Formula; Case; Theory; Remark; Change in formation energy at a hydrostatic volume change of +1.5% (charge -2, Fermi level at the valence band top) [meV]; Change in formation energy at +2% biaxial strain in the (001) plane in the most favourable orientation (charge -2, Fermi level at the valence band top) [meV]; Change in formation energy at +1% strain under uniaxial stress along [110] in the most favourable orientation (charge -2, Fermi level at the valence band top) [meV]
GaSb; Ga-Ga pair (Ga_Sb–Ga_Sb), most stable configuration of each charge state; HSE; not checked against measurements; 44; -279; -72